Simulation summary

KCuSc$_2$Se$_4$ in Cmcm, No. 63 by HSE06, with r²SCAN's spin-orbit correction → calculated energy gap of the photodiode's absorbing layer 1.47 eV
BaCuScTe3 in Cmcm, wavelength: 405, thickness: 500, diameter: 20, bias: 1.2, gap: HSE06, bands: semilocal by HSE06, with r²SCAN's spin-orbit correction → calculated energy gap of the photodiode's absorbing layer 0.71 eV
zircon (ZrSiO$_4$) by HSE06, with r²SCAN's spin-orbit correction → calculated energy gap of the photodiode's absorbing layer 6.45 eV
Ca$_2$SnO$_4$ in Pbam, No. 55, wavelength: 203, thickness: 2000, diameter: 50, bias: 3, gap: HSE06, bands: semilocal, shift: 1.24 by HSE06, with r²SCAN's spin-orbit correction and a shift set by hand (remark: with an input set by hand) → calculated energy gap of the photodiode's absorbing layer 5.74 eV
AsIO5 in Cc by HSE06, with r²SCAN's spin-orbit correction → calculated energy gap of the photodiode's absorbing layer 3.89 eV
GeSeS in P21/c by HSE06, with r²SCAN's spin-orbit correction → calculated energy gap of the photodiode's absorbing layer 2.59 eV
Tl$_2$Sn$_2$S$_5$ in C2/c, No. 15 by HSE06, with r²SCAN's spin-orbit correction → calculated energy gap of the photodiode's absorbing layer 2.11 eV
BaSbSe$_2$F in P$\bar{1}$, No. 2 by HSE06, with r²SCAN's spin-orbit correction → calculated energy gap of the photodiode's absorbing layer 1.79 eV
SnSe$_2$ in Fdd2, No. 43, wavelength: 470, thickness: 400, diameter: 20, bias: 0.8, gap: HSE06, bands: semilocal, shift: -0.28 by HSE06, with r²SCAN's spin-orbit correction and a shift set by hand (remark: with an input set by hand) → calculated energy gap of the photodiode's absorbing layer 2.08 eV
HfSnO4 in P2/c, wavelength: 193, thickness: 1200, diameter: 40, bias: 3, gap: HSE06, bands: semilocal by HSE06, with r²SCAN's spin-orbit correction → calculated energy gap of the photodiode's absorbing layer 5.27 eV